The La_Pd + Pd_La antisite pair in LaPd (Cmcm, no. 63) (charge: 0) was studied in r2SCAN, where its antisite pair formation energy (nearby sites) equals 2.46 eV.
Within r2SCAN, the Ge–vacancy complex (Ge(La)–v(La)) in A-type lanthanum oxide (remark: the host may rearrange around Ge_La–v_La(+1); the host may rearrange around Ge_La–v_La(0); Ge_La–v_La can rearrange into a lower defect) is found to have a (+1/0) thermodynamic transition level above the valence band edge of 0.46 eV.